DFT results

SiO2, (001) thin film, about 8 Å thick; PBEsol; electron affinity: 4.49 eV